Computed values

crystal	space group	system	theory	IP [eV]
CuAg2P4O12	C2/c	(001) surface, top layer Ag (out of AgPO2), then O, O, P, O, PO2 (out of AgPO2), CuO2 and AgPO2, from the bulk band edges	DFT (r2SCAN)	5.93
strontium thioaluminate (SrAl2S4)	Fddd	(010) surface, top layer S, then Al, from the bulk band edges	hybrid DFT (HSE06)	7.70
Ga2BaSe4	Cccm	(011) surface, top layer 2 Se, then BaGa2, from the bulk band edges	r²SCAN+rVV10	6.11
In3Cu3SiSe8	P-4	(102) surface, top layer Se, then Cu and In2Se3, from the bulk band edges	hybrid DFT (HSE06)	6.11
Hf3Y4O12	P-1	(01-1) surface, top layer 2 O, then O, from the bulk band edges	hybrid DFT (HSE06)	7.53
VLa3O6	Cmc21	(100) surface, top layer a half layer of O, then La, a half layer of O and LaVO2, from the bulk band edges	r²SCAN+U	2.86
BeAs2	C2/c	(001) surface, top layer BeAs, then 2 As, from the bulk band edges	DFT (r2SCAN)	4.62
NiSrF6	R-3m	(11-20) surface, top layer 2 F, then SrNiF2, from the bulk band edges	r²SCAN+U	9.73
potassium arsenide (K3As)	P63/mmc	(10-11) surface, top layer K, then 2 K, from the bulk band edges	r²SCAN+rVV10	2.08
Ni3SnP4O16	Pm	(010) surface, top layer 2 O, then Ni2P2O4, from the bulk band edges	DFT (r2SCAN)	8.12
AlAgTeS	Cc	(110) surface, top layer S, then Al, from the bulk band edges	hybrid DFT (HSE06)	6.17
WLa2O6	Pmn21	(100) surface, top layer 2 O, then La2WO2, from the bulk band edges	DFT (r2SCAN)	7.49
strontium thiogallate (SrGa2S4)	Fddd	(010) surface, top layer S, then 2 Sr, from the bulk band edges	hybrid DFT (HSE06)	5.72
CaZnO2	Pna21	(110) surface, ending in O over Ca and Ca, from the bulk band edges	DFT (r2SCAN)	3.72
ullmannite-type IrSbSe	P213	(210) surface, top layer Sb, then Ir, from the bulk band edges	DFT (r2SCAN)	5.42
IrGa3	P42/mnm	(100) surface, ending in 2 Ga over Ir, from the bulk band edges	DFT (r2SCAN)	4.31